* (100) orthorhombic iridium monoboride surface [Cmcm], 8.1 Å slab: HSE06 work function 5.00 eV
* HfTiSi4 [Pmma], (100) surface, 9.0 Å film: r2SCAN work function 4.49 eV
* kotulskite (palladium monotelluride) [P6_3/mmc], (11-20) surface, 8.3 Å slab: r2SCAN+rVV10 work function 4.89 eV
* (10-10) rhombohedral YNi2CuGa4 surface [R-3m], 4.7 Å slab: HSE06 (remark: doubtful: the cells may differ in a second way, such as a distortion that only some of them made, so their differences needn't come from the stated change) work function 3.73 eV
* (10-10) hexagonal TiNi2 surface [P6_3/mmc], 4.1 Å slab: r2SCAN+rVV10 work function 4.13 eV
* (100) tetragonal SrMg2PtGe surface [I4mm], 4.4 Å slab: SG4 work function 2.70 eV
* (110) cubic Mg2AuAg surface [Fm-3m], 9.2 Å slab: PBEsol work function 4.12 eV
* WSTe, substitutional In impurity at the W site (6-fold site) in a sheet, 1 out of 12: PBEsol work function 4.75 eV
* NbGeTe4, neutral Ge vacancy in a sheet, simulation box of 36 atoms: PBEsol (remark: doubtful) work function 4.58 eV
* (10-10) hexagonal CaIrSn surface [P-62m], 12.4 Å slab: r2SCAN+SOC work function 2.97 eV
* (11-20) hexagonal LaRhGa surface [P6_3/mmc], 8.7 Å slab: PBEsol (remark: doubtful: the cells may differ in a second way, such as a distortion that only some of them made, so their differences needn't come from the stated change) work function 3.78 eV
* (10-10) trigonal Zn2Al7 surface [P-31m], 4.2 Å slab: PBEsol work function 4.35 eV